HSE06 with spin–orbit coupling gives conduction-band electrons in MgSn(SO4)2 in C2/m, #12 a thermopower at 600 K for a doping level of 1e+18 cm⁻³ of -714 uV/K, a thermopower at 600 K for a doping level of 1e+19 cm⁻³ of -516 uV/K, a thermopower at 600 K for a doping level of 1e+20 cm⁻³ of -320 uV/K and a thermopower at 600 K for a doping level of 1e+21 cm⁻³ of -138 uV/K.

r2SCAN with spin–orbit coupling gives conduction-band electrons in Sr2Ta2O7 in Cmc2_1, #36 a thermopower at 600 K for a doping level of 1e+18 cm⁻³ of -592 uV/K, a thermopower at 600 K for a doping level of 1e+19 cm⁻³ of -394 uV/K, a thermopower at 600 K for a doping level of 1e+20 cm⁻³ of -204 uV/K and a thermopower at 600 K for a doping level of 1e+21 cm⁻³ of -80 uV/K.

HSE06 with spin–orbit coupling gives conduction-band electrons in CaTi(BO3)2 in R-3, #148 (remark: The electrons are so heavy that they may hop rather than move in bands, which the calculation assumes) a thermopower at 600 K for a doping level of 1e+18 cm⁻³ of -863 uV/K, a thermopower at 600 K for a doping level of 1e+19 cm⁻³ of -664 uV/K, a thermopower at 600 K for a doping level of 1e+20 cm⁻³ of -466 uV/K and a thermopower at 600 K for a doping level of 1e+21 cm⁻³ of -268 uV/K.

r2SCAN with spin–orbit coupling predicts that conduction-band electrons in Cu3TaTe2Se2 in Cmm2, #35 (remark: The undoped crystal's own electrons and holes change the coefficient by 10 μV/K or more up to 10¹⁸ per cm³ at 900 K, and the second set's often at heavier doping and lower temperature too. Those values hang on the gap, and on giving electrons and holes the same relaxation time. r2SCAN usually makes a gap too narrow. HSE06 gives these bands a gap of 1.73 eV) has a thermopower at 600 K for a doping level of 1e+18 cm⁻³ of -692 uV/K, a thermopower at 600 K for a doping level of 1e+19 cm⁻³ of -494 uV/K, a thermopower at 600 K for a doping level of 1e+20 cm⁻³ of -298 uV/K and a thermopower at 600 K for a doping level of 1e+21 cm⁻³ of -115 uV/K.

r2SCAN with spin–orbit coupling predicts that holes in the valence band of YScGe2O7 in C2, #5 has a thermopower at 600 K for a doping level of 1e+18 cm⁻³ of 763 uV/K, a thermopower at 600 K for a doping level of 1e+19 cm⁻³ of 565 uV/K, a thermopower at 600 K for a doping level of 1e+20 cm⁻³ of 368 uV/K and a thermopower at 600 K for a doping level of 1e+21 cm⁻³ of 182 uV/K.

r2SCAN with spin–orbit coupling predicts that conduction-band electrons in Cd2(SO4)(OH)2 in C2/c, #15 has a thermopower at 600 K for a doping level of 1e+18 cm⁻³ of -474 uV/K, a thermopower at 600 K for a doping level of 1e+19 cm⁻³ of -279 uV/K and a thermopower at 600 K for a doping level of 1e+20 cm⁻³ of -110 uV/K.

HSE06 with spin–orbit coupling gives holes in CaGeO3 wollastonite in P-1 (remark: The holes are so heavy that they may hop rather than move in bands, which the calculation assumes) a thermopower at 600 K for a doping level of 1e+18 cm⁻³ of 787 uV/K, a thermopower at 600 K for a doping level of 1e+19 cm⁻³ of 588 uV/K, a thermopower at 600 K for a doping level of 1e+20 cm⁻³ of 390 uV/K and a thermopower at 600 K for a doping level of 1e+21 cm⁻³ of 193 uV/K.

r2SCAN with spin–orbit coupling predicts that holes in the valence band of Ag2GeS3 in Cmc2_1, #36 (remark: The undoped crystal's own electrons and holes change the coefficient by 10 μV/K or more up to 10¹⁸ per cm³ at 900 K, and the second set's often at heavier doping and lower temperature too. Those values hang on the gap, and on giving electrons and holes the same relaxation time. r2SCAN usually makes a gap too narrow. HSE06 gives these bands a gap of 1.62 eV) has a thermopower at 600 K for a doping level of 1e+18 cm⁻³ of 651 uV/K, a thermopower at 600 K for a doping level of 1e+19 cm⁻³ of 453 uV/K, a thermopower at 600 K for a doping level of 1e+20 cm⁻³ of 260 uV/K and a thermopower at 600 K for a doping level of 1e+21 cm⁻³ of 109 uV/K.

HSE06 with spin–orbit coupling gives conduction-band electrons in SrPdF4 in I4/mcm, #140 a thermopower at 600 K for a doping level of 1e+18 cm⁻³ of -744 uV/K, a thermopower at 600 K for a doping level of 1e+19 cm⁻³ of -545 uV/K, a thermopower at 600 K for a doping level of 1e+20 cm⁻³ of -349 uV/K and a thermopower at 600 K for a doping level of 1e+21 cm⁻³ of -164 uV/K.

r2SCAN with spin–orbit coupling predicts that holes in the valence band of Sr2ZnP2 in Cmc2_1, #36 has a thermopower at 600 K for a doping level of 1e+18 cm⁻³ of 537 uV/K, a thermopower at 600 K for a doping level of 1e+19 cm⁻³ of 342 uV/K, a thermopower at 600 K for a doping level of 1e+20 cm⁻³ of 172 uV/K and a thermopower at 600 K for a doping level of 1e+21 cm⁻³ of 78 uV/K.

HSE06 with spin–orbit coupling predicts that holes in CdInSbS in R3m has a thermopower at 600 K for a doping level of 1e+18 cm⁻³ of 35 uV/K, a thermopower at 600 K for a doping level of 1e+19 cm⁻³ of 168 uV/K and a thermopower at 600 K for a doping level of 1e+20 cm⁻³ of 96 uV/K.

HSE06 with spin–orbit coupling gives holes in the valence band of BaYAgSe2S in Cmcm, #63 a thermopower at 600 K for a doping level of 1e+18 cm⁻³ of 570 uV/K, a thermopower at 600 K for a doping level of 1e+19 cm⁻³ of 375 uV/K, a thermopower at 600 K for a doping level of 1e+20 cm⁻³ of 199 uV/K and a thermopower at 600 K for a doping level of 1e+21 cm⁻³ of 80 uV/K.

r2SCAN with spin–orbit coupling predicts that conduction-band electrons in KPt2Se3 in R-3m, #166 (remark: The undoped crystal's own electrons and holes change the coefficient by 10 μV/K or more up to 10¹⁸ per cm³ at 900 K, and the second set's often at heavier doping and lower temperature too. Those values hang on the gap, and on giving electrons and holes the same relaxation time. r2SCAN usually makes a gap too narrow. HSE06 gives these bands a gap of 1.44 eV) has a thermopower at 600 K for a doping level of 1e+18 cm⁻³ of -566 uV/K, a thermopower at 600 K for a doping level of 1e+19 cm⁻³ of -369 uV/K, a thermopower at 600 K for a doping level of 1e+20 cm⁻³ of -184 uV/K and a thermopower at 600 K for a doping level of 1e+21 cm⁻³ of -59 uV/K.

r2SCAN with spin–orbit coupling gives holes in the valence band of AgGaTeS in Cc, #9 (remark: The undoped crystal's own electrons and holes change the coefficient by 10 μV/K or more up to 10¹⁸ per cm³ at 900 K, and the second set's often at heavier doping and lower temperature too. Those values hang on the gap, and on giving electrons and holes the same relaxation time. r2SCAN usually makes a gap too narrow. HSE06 gives these bands a gap of 1.58 eV) a thermopower at 600 K for a doping level of 1e+18 cm⁻³ of 556 uV/K, a thermopower at 600 K for a doping level of 1e+19 cm⁻³ of 363 uV/K, a thermopower at 600 K for a doping level of 1e+20 cm⁻³ of 205 uV/K and a thermopower at 600 K for a doping level of 1e+21 cm⁻³ of 113 uV/K.

r2SCAN with spin–orbit coupling gives conduction-band electrons in silinaite (NaLiSi2O5·2H2O) a thermopower at 600 K for a doping level of 1e+18 cm⁻³ of -499 uV/K, a thermopower at 600 K for a doping level of 1e+19 cm⁻³ of -303 uV/K and a thermopower at 600 K for a doping level of 1e+20 cm⁻³ of -128 uV/K.

HSE06 with spin–orbit coupling gives conduction-band electrons in ordered CuInSe1.5S0.5 in C2, #5 a thermopower at 600 K for a doping level of 1e+18 cm⁻³ of -297 uV/K, a thermopower at 600 K for a doping level of 1e+19 cm⁻³ of -129 uV/K and a thermopower at 600 K for a doping level of 1e+20 cm⁻³ of -43 uV/K.

HSE06 with spin–orbit coupling predicts that holes in the valence band of AgAl(SO4)2 in C2/m, #12 has a thermopower at 600 K for a doping level of 1e+18 cm⁻³ of 790 uV/K, a thermopower at 600 K for a doping level of 1e+19 cm⁻³ of 592 uV/K, a thermopower at 600 K for a doping level of 1e+20 cm⁻³ of 393 uV/K and a thermopower at 600 K for a doping level of 1e+21 cm⁻³ of 192 uV/K.

HSE06 with spin–orbit coupling predicts that electrons in Na2Si2O5 in P21/c has a thermopower at 600 K for a doping level of 1e+18 cm⁻³ of -494 uV/K, a thermopower at 600 K for a doping level of 1e+19 cm⁻³ of -299 uV/K and a thermopower at 600 K for a doping level of 1e+20 cm⁻³ of -126 uV/K.

HSE06 with spin–orbit coupling gives holes in α-cristobalite SiO2 in P41212 a thermopower at 600 K for a doping level of 1e+18 cm⁻³ of 754 uV/K, a thermopower at 600 K for a doping level of 1e+19 cm⁻³ of 556 uV/K, a thermopower at 600 K for a doping level of 1e+20 cm⁻³ of 363 uV/K and a thermopower at 600 K for a doping level of 1e+21 cm⁻³ of 200 uV/K.

HSE06 with spin–orbit coupling gives holes in Ca6ZrO8 in Fm-3m a thermopower at 600 K for a doping level of 1e+18 cm⁻³ of 845 uV/K, a thermopower at 600 K for a doping level of 1e+19 cm⁻³ of 646 uV/K, a thermopower at 600 K for a doping level of 1e+20 cm⁻³ of 448 uV/K and a thermopower at 600 K for a doping level of 1e+21 cm⁻³ of 252 uV/K.

r2SCAN with spin–orbit coupling gives holes in the valence band of PbFCl-type PrOCl in P4/nmm, #129 a thermopower at 600 K for a doping level of 1e+18 cm⁻³ of 847 uV/K, a thermopower at 600 K for a doping level of 1e+19 cm⁻³ of 649 uV/K, a thermopower at 600 K for a doping level of 1e+20 cm⁻³ of 450 uV/K and a thermopower at 600 K for a doping level of 1e+21 cm⁻³ of 252 uV/K.

r2SCAN with spin–orbit coupling gives electrons in SrZn(SeO4)2 in R-3 a thermopower at 600 K for a doping level of 1e+18 cm⁻³ of -488 uV/K, a thermopower at 600 K for a doping level of 1e+19 cm⁻³ of -293 uV/K and a thermopower at 600 K for a doping level of 1e+20 cm⁻³ of -121 uV/K.

r2SCAN with spin–orbit coupling gives conduction-band electrons in Er2NiAs2 in P6_3/mmc, #194 (remark: The undoped crystal's own electrons and holes change the coefficient by 10 μV/K or more up to 10²¹ per cm³ at 300 K, up to 10²¹ at 600 K and up to 10²¹ at 900 K, and the second set's often at heavier doping and lower temperature too. Those values hang on the overlap, and on giving electrons and holes the same relaxation time. r2SCAN can close a real gap. In the DFT code and without spin-orbit coupling, HSE06 gives these bands no gap) a thermopower at 600 K for a doping level of 1e+18 cm⁻³ of -19 uV/K, a thermopower at 600 K for a doping level of 1e+19 cm⁻³ of -19 uV/K, a thermopower at 600 K for a doping level of 1e+20 cm⁻³ of -20 uV/K and a thermopower at 600 K for a doping level of 1e+21 cm⁻³ of -29 uV/K.

HSE06 with spin–orbit coupling gives holes in xenotime YPO4 in I41/amd a thermopower at 600 K for a doping level of 1e+18 cm⁻³ of 799 uV/K, a thermopower at 600 K for a doping level of 1e+19 cm⁻³ of 601 uV/K, a thermopower at 600 K for a doping level of 1e+20 cm⁻³ of 405 uV/K and a thermopower at 600 K for a doping level of 1e+21 cm⁻³ of 227 uV/K.